Computed values

We ran HSEsol on a sheet of InSiTe3 (-1.5% biaxial strain in its plane) and found that its computed minimum direct band gap is 1.466 eV.